First-principles data

At the r²SCAN level, a C substitutional on Ge in pyrite-type GeN$_2$ [Pa$\bar{3}$] (1 in every 16 substituted) shows an energy of substitution of 5.7 eV.